DFT results

## MoP, (11-20)-oriented slab, thickness ≈ 10 Å, C substituted for the outermost P
PBE results
work function Φ: 4.07 eV

## MoAlSi (P3212), (0001) surface, 11.0 Å film
r²SCAN results
work function Φ: 4.10 eV